Simulation summary

Q: What does LAK on r2SCAN geometries give for an O atom (neighbours Ga at 1.89 Å (which has 3 O), Zn at 1.99 Å (4 O), Zn at 2.01 Å (4 O), Ga at 2.34 Å (5 O); 1.63 Å from the defect) at an O vacancy holding one H (charge -1; as H on metal; the missing O was bonded to 2 Ga and 2 Zn; nearest metals Zn at 2.0 Å, Ga at 2.0 Å, Zn at 2.0 Å, Ga at 2.4 Å and Zn at 3.3 Å) in amorphous InGaZnO4 (a-InGaZnO4) (remark: such values missed their lab check; a learned potential made the glass; metals trap two of the electrons, and in HSE06 such forms are almost never as stable as charge +1)?
A: The ¹⁷O QCC (C_Q) is 3.23 MHz and the electric field gradient asymmetry parameter is 0.50.